Calculated properties

Calculations on SiHCl3* → SiHCl2* + Cl* on Br-precovered, Si-terminated tetragonal WSi2(112) (6.4 Br/nm²) (simulation cell of 1.24 nm² in the surface plane) with rev-vdW-DF2 (remark: the layer has a lower arrangement that the search missed; the barrier may be too high, as the path starts above the reactants' lowest state; the surface itself rearranges; the layer rearranges into a higher form than its reference, and a lower one may exist) yield a d_TS(Cl-Si), breaking bond of 2.49 Å, a ν_imag of the transition state (magnitude, slab frozen) of 134 1/cm, a total net Bader charge of the adsorbed species in the TS geometry of -0.46 e and a zero-point energy correction to the forward activation energy of -0.04 eV. With rev-vdW-DF2, we obtain for the reaction SiClI2* → SiI2* + Cl* on Si/Ti-terminated Ti5Si3(0001) (remark: the program warned about an electronic state; an earlier saddle may be higher; further bonds break past the saddle) a d_TS(Cl-Si), breaking bond of 3.25 Å, a ν_imag of the transition state (magnitude, slab frozen) of 37 1/cm, a total net Bader charge of the adsorbed species in the TS geometry of -1.21 e and a zero-point energy correction to the forward activation energy of -0.02 eV. With rev-vdW-DF2, we obtain for SiHCl3* → SiHCl2* + Cl* over RuSi(110) in the CsCl structure type, Ru/Si-terminated, carrying 16.5 Ru/nm² (simulation cell of 0.97 nm² in the surface plane) (remark: the program warned about an electronic state; the saddle is mainly another motion than the bond's breaking; further bonds break past the saddle) a d_TS(Cl-Si), breaking bond of 2.09 Å, a ν_imag of the transition state (magnitude, slab frozen) of 109 1/cm, a total net Bader charge of the adsorbed species in the TS geometry of -0.03 e and a zero-point energy correction to the forward activation energy of -0.01 eV.